According to PBEsol on r²SCAN geometries, Ga_Ti in a-TiSi (arithmetic mean over sites) (remark: not checked against measurements; a learned potential made the glass; some hops differ from the host atom's; only 2 sites gave a value; sites were chosen for an easy hop of the host's atom) has a defect-pair binding energy with a neighbouring V_Ti (positive: attractive, negative: repulsive) of -0.36 eV.
According to r²SCAN, rhombohedral GeTe [R3m] (polar rhombohedral structure, in biaxial tension in (10-10), equal strains in the plane, free along its normal) (remark: not checked against measurements; in r2SCAN an instability sets in before the peak) has a theoretical strength σ_th under biaxial loading (first maximum of true stress vs. strain) of 3.80 GPa, an engineering strain at the ideal biaxial strength of 18 % and a σ_ideal/M_biaxial of 0.065.
At the PBEsol (partly with r²SCAN force constants) + T-matrix and Boltzmann transport level, cadmium at the silicon position in 4H-SiC [P63mc] (4H structure, defect on Si_h with net charge +1 and 3 unpaired electrons, carrier scattering not included, mean over crystal directions) (remark: the same calculation in r2SCAN missed its lab check on dopants that give free carriers; the defect's scattering is probably a little low; leaves out scattering by the defect's spin or reorientation; from a small supercell, whose images affect the defect strongly; sensitive to a small gap between the defect's levels) shows a κ_ph (T = 300 K, n_def = 1 × 10¹⁷ cm⁻³) of 419 W/m-K, a lattice thermal conductivity at 300 K for a defect concentration of 1 × 10¹⁸ cm⁻³ of 387 W/m-K, a κ_L at 300 K with 1 × 10¹⁹ defects/cm³ of 297 W/m-K and a κ_latt(300 K) at a defect concentration of 1×10²⁰ cm⁻³ of 146 W/m-K.
At the RPBE level, an unsaturated bond on a Si atom bonded to three O atoms, close to the interface of SiO2 on Si0.75Ge0.25(110) strained to match Si (4.3 Å into the amorphous SiO2 from interface 2, total charge 0, reaction: Si-H + H′2 → Si-H′ + HH′) (remark: one path at one site in one model; the same calculation in HSE06 missed its lab check) shows a forward activation energy of 2.47 eV, a reverse activation energy of 2.32 eV and a reaction energy of 0.15 eV.
At the r²SCAN level, an Zr atom dissolved interstitially in amorphous Ru70Ta30 (optimized from starting points in the largest free-volume pockets, avg. over sites) (remark: a learned potential made the glass) shows a net atomic charge of Zr from Bader analysis, saddle point of the easiest hop of 1.43 e, a volume assigned to zirconium by Bader partitioning at the transition state of the lowest-activation-energy hop of 13.2 Å^3, a magnetic moment of Zr at the saddle point of the jump with the lowest migration barrier of 0 Bohr magnetons and a d_NN(Zr) at the saddle point of the lowest-barrier hop of 2.54 angstrom.
According to DD-PBE0 on HSE06 geometries, nitrogen at the oxygen position adjacent to titanium at the hafnium position in polar orthorhombic HfO2 [Pca21] (charge 0, spin 1/2, on the O site with 3 Hf at a mean 2.10 Å, about C1 symmetry, nucleus: Ti with 1 N at 1.94 Å and 6 O at 2.03 to 2.28 Å, part of the defect, 1.94 Å from the atom with the most spin) (remark: transition-metal guests' couplings missed their lab check; this charge is never the stable one; the electron may be partly the host's own) has a ⁴⁷Ti isotropic hyperfine coupling constant of 4.42 MHz and a ⁴⁷Ti anisotropic hyperfine coupling b (A∥ = a + 2b) of 0.37 MHz.
According to rev-vdW-DF2//r²SCAN+rVV10, the etch reaction ScF3(s) + 2 H2O(g) → ScF(OH)2(g) + 2 HF(g) of ScF3 bulk phase [Pm-3m] (remark: only r2SCAN+rVV10 has a lab check's verdict) has an energy change of the overall reaction per etched atom of 4.46 eV.
At the ωB97M-V/SMD//B3LYP-D4 level, the aqueous cleavage of the Sn-O bond of Sn(OH)F2-OSn(OH)3 (a cluster model of SnO2) by HF2⁻ (3 further explicit waters, etchant at 1 mol/L, a path on which the metal first binds the new group) (remark: this method missed its lab check; includes the metal's uptake of water; the metal may hold too few waters; forms with a further bridge, which can be much lower, were left out) shows a relative electronic energy of the product complex (separated reactants set to zero) of -262.1 kJ/mol.
According to ωB97X-D3(BJ), the gas-phase conversion of SiH2F2 to SiH3F via protonolysis by H2 with release of HF has a d(Si–H) of the new bond in the first product of 1.48 angstrom, a MBO(Si–H) for the new bond in the first product of 0.95, a Hirshfeld atomic charge of silicon in product 1 of 0.43 e, a d(H–F) of the new bond in the second product of 0.93 angstrom and a Mayer bond order of the new H-F bond in the second product of 0.97.
At the r²SCAN level, substitutional Hf on an In site near the amorphous HfO2/amorphous In2O3 interface (site in the amorphous In2O3 film, 1.6 Å off interface 1, CN = 6 (O)) (remark: one site in one model; shallow levels aren't counted) shows a lowest-formation-energy charge state across the whole amorphous In2O3 band gap of 1 e.
According to r²SCAN+rVV10, the reaction P-O + HBr → P-Br + H-O of one molecule with one P-O bond in borophosphosilicate glass with three B and two P to 14 Si (modelled as Si28B6P4O75) (at one 1.58 Å bond picked as typical, with the attacked P bonded to 4 O, and the leaving O to 1 B and 1 P at an angle of 140° to the bond) (remark: not checked against measurements; the glass is a bond-switching model) has an energy of the unreacted molecule adjacent to the bond vs. the isolated molecule and guest-free glass of -0.42 eV.
According to r²SCAN, an O atom (bonded to 3 In and 1 Zn; 3.94 Å from the defect) at interstitial H (charge -1; as H on metal; nearest metals Zn at 1.7 Å, Zn at 1.8 Å, Zn at 2.8 Å, Zn at 3.1 Å and In at 3.5 Å) in amorphous In-Zn oxide (In:Zn = 1:1) (remark: not checked against measurements; a learned potential made the glass; usually not the lowest form at this charge; without the cell's charged background, about 0.2 eV higher per unit of positive charge; with the core hole its sign may differ) has an initial-state O 1s binding energy relative to the average for oxygen in the defect-free film of -0.21 eV and a defect-induced initial-state shift in the O 1s binding energy of the same atom of -0.07 eV.
According to HSE06, a Ga dangling bond with two As and one O back-bond near the Al2O3/Ga-terminated GaAs(001) interface (0.8 Å into the GaAs from interface 1, the upper cation-terminated (001) face of GaAs against Al2O3, total charge 0, reaction: among the atoms of Ga-H + HF, a step that breaks Ga-H, Al-O, Al-O, O-Al and F-H and forms Ga-O, O-Al, O-Al, Al-F, Al-F, Al-O, Al-O and H-H) (remark: one path at one site in one model; a more direct path may be much lower; a doubtful saddle; no saddle lies above both ends; the products have a lower arrangement; not checked against measurements) has a reverse activation energy of 1.22 eV.
According to r²SCAN-D4//ωB97X-D3(BJ), the reactant complex of the gas-phase protolysis NbI5 + HN(CH3)2 → Nb(N(CH3)2)I4 + HI (singlet) (remark: not checked against measurements) has a ΔH_298 with respect to the isolated reactants of -88.5 kJ/mol.
According to DD-PBE0, hydrogen interstitial (H_i) in amorphous In-Ti oxide with In:Ti = 5:1 (model 2 (155 atoms/cell), Fermi level at E_C, reservoir ½H2) (remark: a learned potential made the glass; the activation energy is too high, to judge by measurements on In-Ga-Zn oxides) has a combined formation (lowest) and long-range migration energy, E_f + E_b, in the +1 charge state of 0.53 eV.
According to PBEsol on HSE06 geometries, Nb on Zr's site next to a vacancy of O in monoclinic ZrO2 [P21/c] (charge +2, spin 1/2, on the O site with 3 Zr at a mean 2.09 Å, about C1 symmetry, nucleus: Zr with 6 O at 2.04 to 2.24 Å, 3.57 Å from the atom with the most spin) (remark: hardly checked against measurements for such a metal; the isotropic part is numerically unsure by about 3 MHz; the isotropic part lacks core polarization) has an isotropic ⁹¹Zr HFCC of 4.21 MHz.
At the LAK ΔSCF on r²SCAN geometries level, an O atom (bonded to 3 Al at 1.87 to 1.93 Å and 1 Ti at 2.20 Å; bonded to the added Al; 2.1 Å into the amorphous Al2O3 from the electrode's outer plane) at Al on N's site (2.1 Å into the amorphous Al2O3 from the electrode's outer plane) in a stack of TiN(001)/amorphous Al2O3/TiN(001) with an excess of 5.2 O atoms nm⁻² (remark: atoms' shifts narrowly missed their lab check; one small model of the interface; the stack has a lower, rebuilt form; includes a wider rearrangement of the stack; atoms move off their sites; the oxide's binding energies are probably too high) shows an O 1s XPS peak position in binding energy (E_F = 0, calibrated to one measured peak) of 532.04 eV.
According to r²SCAN, Pd migration by the vacancy mechanism in RhSi [Pnma] (on Rh's site, paired with a vacancy of Rh, axes b < a < c) (remark: not checked against measurements; an upper bound; activation energies built on it missed their lab check) has an energy barrier for migration parallel to [010] of 3.03 eV, an upper bound on E_m for in-plane migration in (001) of 3.08 eV, an upper bound on the 3D migration barrier of 3.59 eV and a highest transition-state energy among the impurity hops, referenced to the ground-state impurity–vacancy complex of 2.58 eV.
At the r²SCAN on HSE06 geometries level, nickel at the tin position in rutile SnO2 (charge -2, spin 1, about D2h symmetry, nucleus: O with 2 Sn at 1.99 to 2.01 Å and 1 Ni at 2.09 Å, 2.09 Å from the atom with the most spin, mean of 4 alike) shows an e²qQ/h for ¹⁷O of 5.99 MHz and a Voronoi spin population of the atom of 0.042 electrons.
According to HISS + transition-state theory with r²SCAN prefactors, hydrogen interstitial (H_i) in amorphous In-Ge oxide with In:Ge = 5:1 (averaged across sites) (remark: a learned potential made the glass; not checked against measurements; in r2SCAN it would probably ionise first at some sites) has a log10 hopping rate [s⁻¹], easiest (lowest-E_a) H hop among metals, charge -1, 100 °C of 1.8, a log10 hopping rate [s⁻¹], easiest (lowest-E_a) H hop among metals, charge -1, 250 °C of 5.1 and a log10 hopping rate [s⁻¹], easiest (lowest-E_a) H hop among metals, charge -1, 400 °C of 6.9.
At the r²SCAN+rVV10 on r²SCAN geometries level, one impact of a neutral 25 eV Ar atom on initially bare TiN(100), after adding 8.4 Cl per nm² (incident along the normal, on a line that passes 1.36 Å from Cl 2.2 Å above the top and 1.01 Å from N 0.3 Å below the top, slab at 0 K) (remark: not checked against measurements; one trajectory, not a mean) shows a post-impact energy of the relaxed slab and all species leaving it, kinetic energy excluded, with respect to the original slab and the isolated projectile of 0.89 eV.
According to GGA-PBEsol, the band of the rock of CH3 bonded to O (mixed with the O-C stretch of CH3 bonded to O; 7 modes per cell) at the reacting site after the step Si-H* + Hf(OMe)4 → Si-Hf(OMe)3* + MeOH on Si(100)-(2×1) with the dangling bond of each dimer atom saturated by H (in-plane cell area of 1.2 nm²) (remark: not checked against measurements; the product may have lower forms; rough, from few k-points) has an infrared band strength per cell, summed over the two in-plane axes of 660 km/mol.
According to RPBE ΔSCF on r²SCAN+rVV10 geometries, a Cl atom (bonded to W, and to Ru of the surface; one of 2 alike) of intact adsorbed WCl5 on (2×2)-O/Ru(0001) (0.25 ML, hcp hollow) (surface coverage 0.99 nm⁻²) (remark: not checked against measurements) has a Cl 2p3/2 binding energy shift relative to Cl bonded to H in gas-phase HCl (work function of the adsorbate-free surface added) of -3.79 eV.
According to ωB97M-V//r²SCAN+rVV10, the reaction Cu(CO)2* + Cl* → Cu vacancy + CuCl(CO)2(g) at a top Cu atom (originally bonded to 3 Cl) on CuCl(110) facet (surface area of 1.60 nm² per cell) (remark: not checked against measurements; a state may be metastable; the whole slab distorted, so it may not be the real surface) has an E_des of the etch product of 1.40 eV.